Simulation summary

## BaSrZnP2 (space group Cmc21)
r²SCAN results
band edge's slope at 300 K (conduction edge at a fixed lattice): -0.09 meV/K
band edge's zero point shift (conduction edge at a fixed lattice): -33 meV
band edge's shift at 300 K (conduction edge at a fixed lattice): -52 meV

## HgZn3Se4 (space group Pmn21)
r²SCAN results
band edge's slope at 300 K (conduction edge at a fixed lattice): -0.08 meV/K
band edge's zero point shift (conduction edge at a fixed lattice): -20 meV
band edge's shift at 300 K (conduction edge at a fixed lattice): -37 meV

## ZnAl2GeN4 (space group I-42m)
r²SCAN results
band edge's slope at 300 K (valence edge at a fixed lattice): 0.20 meV/K
band edge's zero point shift (valence edge at a fixed lattice): 161 meV
band edge's shift at 300 K (valence edge at a fixed lattice): 191 meV

## In2S3 (space group Cc)
r²SCAN results
band edge's slope at 300 K (conduction edge at a fixed lattice): -0.36 meV/K
band edge's zero point shift (conduction edge at a fixed lattice): -58 meV
band edge's shift at 300 K (conduction edge at a fixed lattice): -138 meV